First-principles data

r2SCAN+U+rVV10 predicts that Cs$_3$Cr$_2$I$_9$ [R$\bar{3}$c] has an electron effective mass of 9.40 electron masses.